Calculated properties

Task: estimate the r2SCAN+rVV10 result for a loss peak (mostly the O-H stretch of OH bonded to Hf; the lower in wavenumber of 2 such) in the infrared difference spectrum (after less before, reacting groups only, field normal to the surface, 20 cm-1 line width) of the step Hf-O-H* + TiCl4 → Hf-O-TiCl3* + HCl (earlier: HfCl4 binds at O-H and loses Cl as HCl, then H2O replaces the grafted group's Cl with OH, releasing HCl (three times)) on α-cristobalite SiO2(101) with 4.9 single silanols per nm² (1.6 nm² cell) (remark: such values missed their lab check in r2SCAN+rVV10; the product may have lower forms).
Answer: harmonic vibrational frequency 3806 cm-1